Calculated properties

crystal  space group  case  theory  remark  result
orthorhombic Pt2MoSi3  Pmc21, no. 26  -  PBE+rVV10L  -  density of states within about 0.4 eV of the Fermi energy 0.205 states/eV per atom
MoTaS4  P-6m2  -  optB88-vdW  -  density of states within about 0.4 eV of the Fermi energy 0.339 states/eV per atom
Hf2S2SeTe  P3m1  neutral Li interstitial, 24-atom cell  rVV10  -  density of states within about 0.4 eV of the Fermi energy 0.309 states/eV per atom
A15 GaMo3  Pm-3n, no. 223  -  TPSS  -  density of states within about 0.4 eV of the Fermi energy 0.431 states/eV per atom
orthorhombic NbTaN2  Amm2, no. 38  neutral Nb antisite on the Ta site, 32-atom simulation cell, +3% equibiaxial strain parallel to (11-20)  PBEsol  -  density of states within about 0.4 eV of the Fermi energy 0.195 states/eV per atom
trigonal AlCo2Si2  P-3m1, no. 164  Ga at the Al position, 1-in-6 replacement  PBE  -  density of states within about 0.4 eV of the Fermi energy 0.333 states/eV per atom
TiTaAl6  P4/mmm  neutral N interstitial, 32-atom cell  LAK  -  density of states within about 0.4 eV of the Fermi energy 0.262 states/eV per atom
hexagonal Re  P63/mmc, no. 194  neutral single vacancy (site 2 of 2), cell size N_atoms = 36  PBE  -  density of states within about 0.4 eV of the Fermi energy 0.804 states/eV per atom
monoclinic Al3Co2  C2/m, no. 12  -  PBEsol  -  density of states within about 0.4 eV of the Fermi energy 0.543 states/eV per atom
orthorhombic MoNbGe4  Pmc21, no. 26  neutral Nb vacancy defect, cell size N_atoms = 24  PBEsol  -  density of states within about 0.4 eV of the Fermi energy 0.395 states/eV per atom
tetragonal IrLaGe3  I4mm, no. 107  -  RPBE  -  density of states within about 0.4 eV of the Fermi energy 0.329 states/eV per atom
monoclinic TiTa2CN2  Pm, no. 6  B at the C position, 25% B doping  r²SCAN  -  density of states within about 0.4 eV of the Fermi energy 0.380 states/eV per atom
orthorhombic PdPt3Si2  C222, no. 21  As at the Si position, 25% As doping  r²SCAN  -  density of states within about 0.4 eV of the Fermi energy 0.285 states/eV per atom
orthorhombic Ti3TaSi2Ge2  Pmmm, no. 47  -  PBE  -  density of states within about 0.4 eV of the Fermi energy 0.600 states/eV per atom
cubic AuIrMo6  Pm-3, no. 200  Pt at the Au position, 1-in-4 replacement  RPBE  doubtful: the average over energy may be far from the value at the Fermi level itself, and can even change the other way  density of states within about 0.4 eV of the Fermi energy 1.061 states/eV per atom
VO2(R)  -  -  PBEsol  -  density of states within about 0.4 eV of the Fermi energy 0.537 states/eV per atom; spin polarisation in the vicinity of the Fermi level 71.34 %; maximum local spin moment 1.016 μ_B